Q: What does r²SCAN on HSE06 geometries give for the F–Nb complex (F_i–Nb_Zr) in monoclinic zirconium(IV) oxide (charge +1, spin 1/2, about C1 symmetry, nucleus: Zr with 7 O at 2.07 to 2.29 Å and 1 F at 2.25 Å, 2.22 Å from the atom with the most spin) (remark: a lower, rearranged state exists; the isotropic part lacks core polarization; in a test radical the isotropic part was over 25% off the all-electron value)?
A: The axial ⁹¹Zr hyperfine coupling b (A∥ = a + 2b) is -1.44 MHz.